Q: What does DFT-r2SCAN give for orthorhombic Rh5In6(0 0 1) surface (Immm) (d_slab = 20.3 Å)?
A: The N(E) within ~0.2 eV of EF is 0.424 states/eV per atom.

Task: estimate the DFT-HSE06 result for cubic TiV2Mo (F-43m).
Answer: N(E) within ~0.2 eV of EF 1.360 states/eV per atom and mean Fermi speed 4.478 10⁵ m/s

Q: What does DFT (LDA) give for the (010) surface of Sc2ZrNiAu2Al3 (Amm2) (18.7 Å film)?
A: The N(E) within ~0.2 eV of EF is 0.655 states/eV per atom.

Q: What does DFT-HSE06 give for tetragonal Rh5CuAl4(1 1 0) surface (P4/mmm) (d_slab = 6.3 Å)?
A: The N(E) within ~0.2 eV of EF is 0.397 states/eV per atom.

Q: What does DFT-PBEsol give for rhombohedral FePt4(10-11) surface (R-3m) (d_slab = 4.7 Å)?
A: The N(E) within ~0.2 eV of EF is 1.179 states/eV per atom, the spin polarisation in the vicinity of the Fermi level is -12.53 % and the largest atomic spin magnetic moment is 3.139 μB.

Q: What does DFT-HSE06 give for tetragonal FeRh3Al2(1 0 1) surface (P4/mmm) (d_slab = 8.4 Å)?
A: The N(E) within ~0.2 eV of EF is 0.216 states/eV per atom, the spin polarisation in the vicinity of the Fermi level is -5.38 % and the largest atomic spin magnetic moment is 3.715 μB.

Q: What does mBEEF give for hexagonal HfV2B6(10-10) surface (P6/mmm) (d_slab = 4.6 Å)?
A: The N(E) within ~0.2 eV of EF is 0.472 states/eV per atom.

Task: estimate the DFT-r2SCAN result for trigonal TiMoN2(10-10) surface (P-3m1) (d_slab = 7.4 Å).
Answer: N(E) within ~0.2 eV of EF 0.567 states/eV per atom

Task: estimate the DFT-HSE06 result for the (100) surface of Ti5In2Sb (I4/mmm) (8.3 Å film).
Answer: N(E) within ~0.2 eV of EF 0.575 states/eV per atom

Task: estimate the DFT-PBEsol result for rhombohedral CoPd2Ni4 (R3m).
Answer: N(E) within ~0.2 eV of EF 1.459 states/eV per atom, spin polarisation in the vicinity of the Fermi level -73.81 % and largest atomic spin magnetic moment 1.841 μB

Q: What does r2SCAN+SOC give for tetragonal Ta5W4Zn (P4/mmm)?
A: The N(E) within ~0.2 eV of EF is 0.638 states/eV per atom.

Task: estimate the r2SCAN-L result for tetragonal VAu3 (P4/nmm).
Answer: N(E) within ~0.2 eV of EF 0.703 states/eV per atom

Q: What does DFT-HSE06 give for cubic NbMnRuIr(1 1 0) surface (F-43m) (d_slab = 4.4 Å)?
A: The N(E) within ~0.2 eV of EF is 0.635 states/eV per atom, the spin polarisation in the vicinity of the Fermi level is 1.35 % and the largest atomic spin magnetic moment is 4.295 μB.

Task: estimate the HSEsol result for a (001) slab of Ta2W (~10 Å thick, outermost Ta replaced by V).
Answer: N(E) within ~0.2 eV of EF 0.935 states/eV per atom, spin polarisation in the vicinity of the Fermi level 20.93 % and largest atomic spin magnetic moment 1.884 μB

Q: What does DFT-PBEsol give for orthorhombic Pd6Au3In2Sb(0 0 1) surface (Immm) (d_slab = 6.4 Å)?
A: The N(E) within ~0.2 eV of EF is 0.460 states/eV per atom.

Task: estimate the r2SCAN+rVV10 result for cubic Ag(3 1 1) surface (Fm-3m) (d_slab = 12.2 Å).
Answer: N(E) within ~0.2 eV of EF 0.249 states/eV per atom

Task: estimate the AM05 result for rhombohedral CoNiCu3 (R3m).
Answer: N(E) within ~0.2 eV of EF 0.824 states/eV per atom, spin polarisation in the vicinity of the Fermi level -41.28 % and largest atomic spin magnetic moment 1.553 μB

Q: What does r2SCAN+D3(BJ) give for tetragonal OsO2Cl2 (I4/mmm)?
A: The N(E) within ~0.2 eV of EF is 0.605 states/eV per atom, the spin polarisation in the vicinity of the Fermi level is -42.91 % and the largest atomic spin magnetic moment is 0.270 μB.

Q: What does DFT-PBEsol give for V4WRu (P4/mmm)?
A: The N(E) within ~0.2 eV of EF is 0.569 states/eV per atom, the G_Hill is 92.61 GPa, the E_VRH is 247.0 GPa, the elastic stiffness c11 is 416.4 GPa, the elastic stiffness c12 is 166.8 GPa and the elastic stiffness c13 is 160.6 GPa.

Task: estimate the HSE06+D3(BJ) result for a sheet of NiTeS (P3m1) (2 layers).
Answer: N(E) within ~0.2 eV of EF 0.265 states/eV per atom

Q: What does vdW-DF3-opt2 give for tetragonal MgY2S3(1 1 0) surface (I4/mmm) (d_slab = 10.7 Å)?
A: The N(E) within ~0.2 eV of EF is 0.373 states/eV per atom.

Task: estimate the mBEEF result for the (100) surface of SrPd2P4 (I4/mmm) (3.4 Å film).
Answer: N(E) within ~0.2 eV of EF 0.365 states/eV per atom

Q: What does DFT-PBEsol give for the (110) surface of MgAu2Sn (Fm-3m) (4.8 Å film)?
A: The N(E) within ~0.2 eV of EF is 0.370 states/eV per atom.

Task: estimate the DFT (LDA) result for the (100) surface of PdAu4In (C2/m) (13.0 Å film).
Answer: N(E) within ~0.2 eV of EF 0.362 states/eV per atom

Q: What does DFT-r2SCAN give for tetragonal Au2Cu2SnSb(1 0 0) surface (I4mm) (d_slab = 4.2 Å) (remark: doubtful)?
A: The N(E) within ~0.2 eV of EF is 0.217 states/eV per atom.

Task: estimate the DFT-PBEsol result for a (001) film of Ag4Cu5 (about 12 Å thick ({531} on the underlying cubic axes), with Pt for the outermost Ag).
Answer: N(E) within ~0.2 eV of EF 0.339 states/eV per atom

Task: estimate the DFT-r2SCAN result for the (100) surface of RbCuCl3 (I4/mcm) (14.1 Å film) (remark: doubtful: the k-mesh, or the interpolation on it, may be too coarse).
Answer: N(E) within ~0.2 eV of EF 0.123 states/eV per atom

Task: estimate the DFT-PBEsol result for cubic PtAg3(3 1 1) surface (Pm-3m) (d_slab = 6.0 Å).
Answer: N(E) within ~0.2 eV of EF 0.315 states/eV per atom

Q: What does DFT-r2SCAN give for monoclinic Ti4MoBi(1 1 0) surface (C2/m) (d_slab = 12.9 Å)?
A: The N(E) within ~0.2 eV of EF is 0.802 states/eV per atom.

Task: estimate the DFT-HSE06 result for Ni3Cu (C2/m).
Answer: N(E) within ~0.2 eV of EF 0.406 states/eV per atom, spin polarisation in the vicinity of the Fermi level -45.51 % and largest atomic spin magnetic moment 0.814 μB

Task: estimate the DFT-PBEsol result for tetragonal Ta8Sn (I4/mmm).
Answer: N(E) within ~0.2 eV of EF 1.029 states/eV per atom

Task: estimate the HSE12s+SOC result for orthorhombic Ta3MoSi2 (Fmm2).
Answer: N(E) within ~0.2 eV of EF 0.568 states/eV per atom